When randomly placed interstitial O atoms in Co (P63/mmc) (3.1 per 100 lattice sites, begun with parallel moments) is calculated with PBEsol, the minimum O–O nearest-neighbor distance is 4.30 Å, the closest O···Co contact is 1.86 Å and the minimum Co–Co nearest-neighbor distance is 2.26 Å. When amorphous solid Ti72Si18O10 (melt-quenched) is calculated with PBEsol (remark: a learned potential made the glass), the shortest O–O nearest-neighbor distance is 2.35 Å, the smallest distance between oxygen and silicon atoms is 2.82 Å, the smallest distance between oxygen and titanium atoms is 1.92 Å, the shortest Si–Si nearest-neighbor distance is 2.45 Å, the smallest distance between silicon and titanium atoms is 2.43 Å and the shortest Ti–Ti nearest-neighbor distance is 2.23 Å.